Relaxed structures from a DFT study of these cases:
- cleavage on the (0001) plane of TiSi2 (P6222); C40 structure
- the (0001) surface of TiSi2 (P6222); C40 structure, cut between atomic planes 2.19 Å apart, with Ti and Si outermost on both sides

They can include metastable forms, forms that only their symmetry keeps from distorting, and reference structures, such as a clean host or a free molecule. Many lattices were held, and may come from another functional. Learned potentials proposed many of the starting structures, and made any amorphous part.

The crystal (TiSi2), relaxed in r2SCAN with the lattice free:
{"group": "P6_222", "cell": {"a": 4.706, "c": 6.559}, "sites": [["Si", "6j", 0.1615, 0.323, 0.5], ["Ti", "3d", 0, 0.5, "1/6"]]}

A slab (18 Si and 9 Ti atoms), relaxed in r2SCAN with the first 6 atoms held:
27
Lattice="4.7064 0 0 2.3532 4.0759 0 0 0 32.2" pbc="T T F"
Ti 2.353 0 14.995
Si 4.706 1.317 14.995
Si 2.353 2.759 14.995
Si 3.566 0.658 17.182
Ti 1.177 2.038 17.182
Si 3.493 3.418 17.182
Ti 3.413 1.507 6.392
Si 5.714 2.651 6.35
Si 2.361 2.714 8.394
Ti 4.671 4.051 8.411
Si 4.69 1.307 8.508
Si 3.534 0.651 10.635
Ti 5.879 2.039 10.609
Si 3.502 3.425 10.633
Si 1.133 0.661 12.814
Ti 3.528 2.041 12.808
Si 5.921 3.415 12.81
Si 1.127 0.642 19.35
Ti 3.527 2.036 19.396
Si 5.927 3.432 19.35
Ti 4.702 4.074 21.501
Si 4.758 1.306 21.566
Si 2.294 2.765 21.565
Si 3.474 0.76 23.624
Si 3.578 3.31 23.622
Ti 5.879 2.034 23.906
Si 7.056 4.072 25.422

A slab (18 Si and 9 Ti atoms), relaxed in r2SCAN with the first 6 atoms held:
27
Lattice="4.7064 0 0 2.3532 4.0759 0 0 0 32.2" pbc="T T F"
Ti 2.353 0 14.995
Si 4.706 1.317 14.995
Si 2.353 2.759 14.995
Si 3.566 0.658 17.182
Ti 1.177 2.038 17.182
Si 3.493 3.418 17.182
Si 5.377 2.466 6.36
Ti 2.822 3.869 6.442
Ti 2.39 0.009 8.418
Si 4.695 1.356 8.414
Si 2.393 2.678 8.545
Si 3.555 0.64 10.637
Ti 5.876 2.038 10.634
Si 3.522 3.445 10.645
Si 1.138 0.67 12.815
Ti 3.534 2.04 12.807
Si 5.929 3.421 12.814
Si 1.127 0.642 19.349
Si 5.93 3.433 19.349
Ti 3.529 2.038 19.395
Ti 2.352 0 21.499
Si 4.761 1.309 21.563
Si 2.297 2.766 21.564
Si 3.477 0.764 23.62
Si 3.581 3.312 23.621
Ti 5.882 2.038 23.902
Si 4.705 0.001 25.419

A slab (18 Si and 9 Ti atoms), relaxed in r2SCAN with the first 9 atoms held:
27
Lattice="4.7064 0 0 2.3532 4.0759 0 0 0 30" pbc="T T F"
Si 3.566 0.658 12.809
Ti 1.176 2.038 12.809
Si 3.493 3.418 12.809
Si 1.14 0.658 14.995
Ti 3.529 2.038 14.995
Si 5.919 3.418 14.995
Ti 2.353 0 17.182
Si 4.706 1.317 17.182
Si 2.353 2.759 17.182
Ti 1.176 2.038 6.23
Si 3.506 0.635 6.301
Si 3.553 3.441 6.301
Ti 3.529 2.038 8.435
Si 1.121 0.678 8.454
Si 5.938 3.398 8.454
Ti 2.353 0 10.611
Si 4.701 1.312 10.637
Si 2.358 2.764 10.637
Si 3.572 0.66 19.354
Ti 1.176 2.038 19.379
Si 3.487 3.416 19.354
Si 1.147 0.632 21.537
Si 5.912 3.444 21.537
Ti 3.529 2.038 21.556
Si 4.756 1.357 23.689
Si 2.303 2.719 23.689
Ti 2.353 0 23.761

The crystal (TiSi2), relaxed in PBEsol with the lattice free:
{"group": "P6_222", "cell": {"a": 4.687, "c": 6.544}, "sites": [["Si", "6j", 0.1627, 0.3255, 0.5], ["Ti", "3d", 0, 0.5, "1/6"]]}

The crystal (TiSi2), relaxed in RPBE with the lattice free:
{"group": "P6_222", "cell": {"a": 4.756, "c": 6.626}, "sites": [["Si", "6j", 0.1619, 0.3238, 0.5], ["Ti", "3d", 0, 0.5, "1/6"]]}

A slab (36 Si and 18 Ti atoms), relaxed in r2SCAN with the first 18 atoms held:
54
Lattice="4.7064 0 0 0 8.1517 0 0 0 30" pbc="T T F"
Si 3.566 0.658 12.809
Ti 1.177 2.038 12.809
Si 3.493 3.418 12.809
Si 1.213 4.734 12.809
Ti 3.53 6.114 12.809
Si 1.14 7.493 12.809
Si 1.14 0.658 14.995
Ti 3.53 2.038 14.995
Si 1.213 3.418 14.995
Si 3.493 4.734 14.995
Ti 1.177 6.114 14.995
Si 3.566 7.493 14.995
Ti 2.353 0 17.182
Si 0 1.317 17.182
Si 2.353 2.759 17.182
Ti 0 4.076 17.182
Si 2.353 5.393 17.182
Si 0 6.835 17.182
Ti 1.177 2.038 6.227
Ti 3.53 6.114 6.227
Si 3.508 0.636 6.304
Si 3.551 3.44 6.304
Si 1.155 4.712 6.304
Si 1.198 7.516 6.304
Si 1.128 0.68 8.444
Ti 3.53 2.038 8.435
Si 1.225 3.396 8.444
Si 3.481 4.755 8.444
Ti 1.177 6.114 8.435
Si 3.579 7.472 8.444
Ti 2.353 0 10.604
Si 4.704 1.311 10.631
Si 2.356 2.765 10.631
Ti 0 4.076 10.604
Si 2.35 5.387 10.631
Si 0.003 6.841 10.631
Si 3.573 0.659 19.358
Ti 1.177 2.038 19.387
Si 3.487 3.417 19.358
Si 1.22 4.735 19.358
Ti 3.53 6.114 19.387
Si 1.133 7.493 19.358
Si 1.15 0.631 21.545
Si 1.203 3.444 21.545
Si 3.503 4.707 21.545
Si 3.556 7.52 21.545
Ti 3.53 2.038 21.556
Ti 1.177 6.114 21.556
Si 0.041 1.359 23.697
Si 2.312 2.717 23.697
Si 2.395 5.435 23.697
Si 4.665 6.793 23.697
Ti 2.353 0 23.766
Ti 0 4.076 23.766

A slab (36 Si and 18 Ti atoms), relaxed in r2SCAN with the first 18 atoms held:
54
Lattice="4.7064 0 0 0 8.1517 0 0 0 30" pbc="T T F"
Si 3.566 0.658 12.809
Ti 1.177 2.038 12.809
Si 3.494 3.418 12.809
Si 1.213 4.734 12.809
Ti 3.53 6.114 12.809
Si 1.141 7.494 12.809
Si 1.141 0.658 14.995
Ti 3.53 2.038 14.995
Si 1.213 3.418 14.995
Si 3.494 4.734 14.995
Ti 1.177 6.114 14.995
Si 3.566 7.494 14.995
Ti 2.353 0 17.182
Si 0 1.317 17.182
Si 2.353 2.759 17.182
Ti 0 4.076 17.182
Si 2.353 5.393 17.182
Si 0 6.835 17.182
Ti 1.177 2.038 6.227
Ti 3.53 6.114 6.228
Si 3.511 0.642 6.302
Si 3.549 3.434 6.302
Si 1.158 4.718 6.302
Si 1.196 7.51 6.302
Si 1.129 0.681 8.445
Ti 3.53 2.038 8.44
Si 1.225 3.395 8.445
Si 3.482 4.755 8.445
Ti 1.177 6.114 8.44
Si 3.578 7.473 8.445
Ti 2.353 0 10.607
Si 4.704 1.313 10.633
Si 2.356 2.763 10.633
Ti 0 4.076 10.607
Si 2.351 5.388 10.633
Si 0.003 6.839 10.633
Si 3.579 0.68 19.327
Si 3.481 3.396 19.327
Ti 1.177 2.038 19.355
Si 1.219 4.762 19.365
Ti 3.53 6.114 19.361
Si 1.134 7.466 19.365
Si 1.247 0.676 21.519
Ti 3.53 2.038 21.499
Si 1.107 3.4 21.519
Si 3.531 4.711 21.49
Si 3.529 7.517 21.49
Ti 1.177 6.114 21.594
Si 4.522 5.337 23.633
Si 2.538 6.89 23.633
Si 2.419 1.421 23.7
Si 4.641 2.655 23.7
Ti 2.272 4.09 23.67
Ti 0.082 8.138 23.67

A slab (36 Si and 18 Ti atoms), relaxed in r2SCAN with the first 18 atoms held:
54
Lattice="2.3532 -4.0759 0 7.0596 4.0759 0 0 0 30" pbc="T T F"
Ti 3.53 -2.038 12.809
Si 1.14 -0.658 12.809
Si 5.847 -0.658 12.809
Si 3.566 0.658 12.809
Si 8.273 0.658 12.809
Ti 5.883 2.038 12.809
Ti 1.177 -2.038 14.995
Si 3.566 -0.658 14.995
Si 1.14 0.658 14.995
Si 5.847 0.658 14.995
Ti 3.53 2.038 14.995
Si 5.919 3.418 14.995
Si 2.353 -2.759 17.182
Si 4.706 -1.317 17.182
Ti 2.353 0 17.182
Ti 7.06 0 17.182
Si 4.706 1.317 17.182
Si 7.06 2.759 17.182
Ti 3.53 -2.038 6.225
Ti 5.883 2.038 6.225
Si 1.205 -0.648 6.297
Si 5.911 -0.648 6.297
Si 3.502 0.648 6.297
Si 8.208 0.648 6.297
Si 3.474 -3.398 8.448
Ti 1.177 -2.038 8.443
Si 3.586 -0.678 8.448
Si 5.827 0.678 8.448
Ti 3.53 2.038 8.443
Si 5.939 3.398 8.448
Si 2.348 -2.763 10.637
Si 4.712 -1.313 10.637
Ti 2.353 0 10.61
Ti 7.06 0 10.61
Si 4.701 1.313 10.637
Si 7.065 2.763 10.637
Ti 3.53 -2.038 19.381
Si 1.134 -0.661 19.354
Si 5.84 -0.661 19.354
Si 3.572 0.661 19.354
Si 8.279 0.661 19.354
Ti 5.883 2.038 19.381
Ti 1.177 -2.038 21.548
Si 3.559 -0.631 21.543
Si 8.265 -0.631 21.543
Si 1.148 0.631 21.543
Si 5.854 0.631 21.543
Ti 3.53 2.038 21.548
Si 2.394 -2.708 23.693
Si 4.665 -1.368 23.693
Si 4.747 1.368 23.693
Si 7.019 2.708 23.693
Ti 2.353 0 23.766
Ti 7.06 0 23.766

A slab (36 Si and 18 Ti atoms), relaxed in r2SCAN with the first 18 atoms held:
54
Lattice="2.3532 -4.0759 0 7.0596 4.0759 0 0 0 30" pbc="T T F"
Ti 3.53 -2.038 12.809
Si 1.14 -0.658 12.809
Si 5.847 -0.658 12.809
Si 3.566 0.659 12.809
Si 8.272 0.659 12.809
Ti 5.883 2.038 12.809
Ti 1.177 -2.038 14.995
Si 3.566 -0.658 14.995
Si 1.14 0.659 14.995
Si 5.847 0.659 14.995
Ti 3.53 2.038 14.995
Si 5.919 3.418 14.995
Si 2.353 -2.759 17.181
Si 4.706 -1.316 17.181
Ti 2.353 0 17.181
Ti 7.06 0 17.181
Si 4.706 1.317 17.181
Si 7.06 2.759 17.181
Si 2.393 -1.303 6.341
Si 7.1 -1.303 6.341
Ti 0 0 6.298
Ti 4.706 0 6.298
Si 2.313 1.304 6.341
Si 7.019 1.304 6.341
Si 3.526 -3.34 8.485
Ti 1.177 -2.038 8.453
Si 3.533 -0.736 8.485
Si 5.88 0.736 8.485
Ti 3.53 2.038 8.453
Si 5.886 3.34 8.485
Ti 2.353 0 10.638
Ti 7.06 0 10.638
Si 2.322 -2.757 10.651
Si 4.737 -1.319 10.651
Si 4.676 1.319 10.651
Si 7.09 2.757 10.651
Si 1.127 -0.686 19.339
Si 5.833 -0.686 19.339
Si 3.58 0.686 19.339
Si 8.286 0.686 19.339
Ti 3.53 -2.038 19.352
Ti 5.883 2.038 19.352
Ti 1.177 -2.038 21.537
Si 3.482 -0.648 21.505
Si 8.189 -0.648 21.505
Si 1.224 0.648 21.505
Si 5.93 0.648 21.505
Ti 3.53 2.038 21.537
Si 4.639 -2.724 23.649
Si 2.421 -1.351 23.649
Si 6.992 1.352 23.649
Si 4.774 2.725 23.649
Ti 0 0 23.692
Ti 4.706 0 23.692
